Computed values

BN (F-43m)
functional: GW (G0W0@r2SCAN)
calculated electronic band gap: 6.6 eV
observed: band gap 6.4 eV (cubic)

Cs2P3Se6 (P21/c)
functional: r2SCAN+rVV10
c-axis hole mass m$_{h}$,c: 0.95 m_0
hole effective mass along [010]: 3.3 m_0
hole effective mass along a*: 19 m_0